Calculations on the (100) surface of HfGe2BiO8 (I-4m2) (10.2 Å film) with r²SCAN yield an E_vac − EF of 6.94 eV.

Calculations on orthorhombic Ru₂BaGe₂(100) surface (Fddd) (6.3 Å thin film) with AM05 yield an E_vac − EF of 3.21 eV.

Calculations on the (100) surface of ZnIn2GeN4 (I-42m) (4.8 Å film) with r²SCAN yield an E_vac − EF of 5.91 eV.

Calculations on tetragonal NiPdFe(100) surface (I4mm) (6.5 Å thin film) with LDA yield an E_vac − EF of 4.73 eV.

With GGA-PBEsol, we obtain for monoclinic Ni₈PtCo₂(001) surface (C2/m) (10.7 Å thin film) an E_vac − EF of 4.43 eV.

With r²SCAN, we obtain for tetragonal Sn₂V(101) surface (I4/mcm) (8.3 Å thin film) an E_vac − EF of 4.38 eV.

Calculations on the (11-20) surface of Mn2FeCo (R3m) (7.3 Å film) with r²SCAN (remark: doubtful) yield an E_vac − EF of 3.90 eV.

With GGA-PBEsol, we obtain for tetragonal RuLaAsO(100) surface (P4/nmm) (8.2 Å thin film) an E_vac − EF of 3.74 eV.